First-principles data

[PBEsol] TeSe2, Bi substituting for Te in a sheet, 1 in 12: VBM depth below vacuum = 5.21 eV
[HSE06] NaLiCuF6 (sodium lithium copper fluoride) (space group P312) (remark: doubtful: it includes the strain energy of another functional's geometry): formation energy = -1.88 eV/atom
[r2SCAN+D3(BJ)] Pt3SeS5 (space group Cm), freestanding sheet, 2-layer slab (remark: doubtful): directionally averaged hole effective mass (harmonic mean) = 0.713 m_e
[HSE06] Rh-Cu-Al compound RhCu2Al3 (space group P-3m1): D(E) averaged from about 0.4 eV below to about 0.4 eV above E_F = 0.202 states/eV per atom
[LDA] NpFe2Si2 (neptunium iron silicide) (space group I4/mmm): D(E) averaged from about 0.2 eV below to about 0.2 eV above E_F = 2.277 states/eV per atom, near-E_F spin polarization = 71.39 %, maximum spin magnetic moment on a single atom = 2.937 Bohr magnetons
[r2SCAN+rVV10] Y-Co-Al compound YCo4Al (space group P-6m2), nickel incorporated on the cobalt sublattice (6-fold site), substituted fraction x = 1/24: D(E) averaged from about 0.4 eV below to about 0.4 eV above E_F = 0.777 states/eV per atom, near-E_F spin polarization = -50.22 %, cell spin magnetic moment = 31.89 Bohr magnetons, maximum spin magnetic moment on a single atom = 1.794 Bohr magnetons
[PBEsol] K3TiNb2O9 (potassium titanium niobium oxide) (space group P-3m1), neutral potassium vacancy (site 2 of 2), pure-element reservoirs, 30-atom supercell: defect formation enthalpy ΔH_f = 4.61 eV
[HISS] Mo-W-Cr compound Mo7WCr (space group Fmm2): D(E) averaged from about 0.4 eV below to about 0.4 eV above E_F = 0.406 states/eV per atom
[optB88-vdW] InAlGaP2As (space group C2) (remark: doubtful: it includes the strain energy of another functional's geometry): formation energy = -0.41 eV/atom
[PET-OMat-S (machine-learned potential)] Rb2CdPb (space group Cmcm): Hill-averaged shear modulus G_H = 5.79 GPa, E_VRH = 14.49 GPa, highest zone-center phonon frequency of the computed cell = 145.8 cm⁻¹, Poisson's ratio (Hill) = 0.252, isotropic aggregate V_P = 1.967 km/s, transverse acoustic velocity v_T in polycrystalline form = 1.133 km/s
[mBEEF] Zn2Ti3O8 (zinc titanium oxide) (space group C2/m), neutral lithium interstitial, supercell of 26 atoms (remark: doubtful: a missing or small moment may come from starting with too little spin, or none): cell spin magnetic moment = 0.001 Bohr magnetons, maximum spin magnetic moment on a single atom = 0.000 Bohr magnetons
[r2SCAN] Co-Pt compound CoPt5 (space group P4/mmm), (110) slab, 7.7 Å thick film: net spin moment = 0.55 μB/atom
[r2SCAN+SOC] Ba2In7Al (space group P-4m2), neutral Ba vacancy, 30-atom cell: D(E) averaged from about 0.4 eV below to about 0.4 eV above E_F = 0.293 states/eV per atom
[HSE06] C15 YbIr2, neutral ytterbium on the iridium site, supercell of 24 atoms: D(E) averaged from about 0.4 eV below to about 0.4 eV above E_F = 0.394 states/eV per atom
[TM] Ti3Pt3Ge2Si (space group Imm2), neutral platinum on the germanium site, supercell of 36 atoms (remark: doubtful: the moment doesn't fit the electron count, so bands are partly filled on this k-mesh): theoretical width of the largest electronic gap close to E_F = 0.489 eV, theoretical energy of the lowest unoccupied state relative to the highest occupied state = 0.000 eV
[PBEsol] Y6LuGaO (yttrium lutetium gallium oxide) (space group F-43m): formation energy = -0.73 eV/atom
[r2SCAN] LiSr2SiO4F (space group P21/m), gallium incorporated on the silicon sublattice, substituted fraction x = 1/4 (remark: doubtful): substitution energy = 6.44 eV
[r2SCAN] Cr-Pt-Pd compound CrPtPd6 (space group P4/mmm), gold incorporated on the platinum sublattice, substituted fraction x = 1/4: a = 5.517 Å, cell length c = 3.928 Å, average distance from the impurity site to the 12 nearest atoms = 2.797 Å, lattice volume change on a per-atom basis = 0.456 %
[HSE06] Pt-Cu compound Pt5Cu (space group C2/m) (remark: doubtful: it includes the strain energy of another functional's geometry): formation energy = -0.11 eV/atom
[r2SCAN] zinc-blende CdS, carbon incorporated on the sulfur sublattice, substituted fraction x = 1/16: a = 5.845 Å, average distance from the impurity site to the 4 nearest atoms = 2.271 Å, lattice volume change on a per-atom basis = -2.124 %
[HSEsol] In6AlSb7 (indium aluminum antimonide) (space group Cm), lead incorporated on the indium sublattice (site 4 of 6), substituted fraction x = 1/18 (remark: doubtful): cell spin magnetic moment = 0.500 Bohr magnetons, maximum spin magnetic moment on a single atom = 0.049 Bohr magnetons
[PBEsol] Ti-V-Fe-Co compound TiVFeCo (space group F-43m), (110) slab, 6.1 Å thick film: net spin moment = 0.04 μB/atom
[LDA] B3N2P (space group C222), neutral nitrogen on the phosphorus site, pure-element reservoirs, 24-atom supercell (remark: doubtful: it includes the strain energy of another functional's geometry): defect formation enthalpy ΔH_f = -2.65 eV
[LDA] ZrVCu2Ge4 (zirconium vanadium copper germanide) (space group P4mm), indium incorporated on the germanium sublattice (next to 4 Cu and 4 V), substituted fraction x = 1/16 (remark: doubtful: it includes the strain energy of another functional's geometry): substitution energy = 0.61 eV